zinc-blende gallium arsenide (space group F-43m), interstitial H atom (H<sub>i</sub>), charge 0, spin 1/2, about C3v symmetry
functional: r2SCAN on HSE06 geometries
remark: this charge is never the stable one
net spin on all the As atoms: 0.56 electrons
net spin on all the Ga atoms: 0.30 electrons
net spin on all the H atoms: 0.14 electrons